Calculated properties

With r²SCAN+rVV10, we obtain for the band of the In-O stretch of OH bonded to Al and In (mixed with the bend of OH bonded to Al and In; the lower in wavenumber of 2 such; one mode per cell) at the reacting site before the step O-H* + O-AlMe2* → (O)2AlMe* + CH4 (earlier: AlMe3 monomer binds at O-H and loses Me as CH4) on amorphous InGaZnO$_4$ with 6.9 OH/nm² (supercell cross-section 1.2 nm²) (remark: one small patch, and a learned potential made the glass; noisy force constants) a Cartesian spring constant between the bonded atoms along the internuclear axis of 5.8 eV/Å².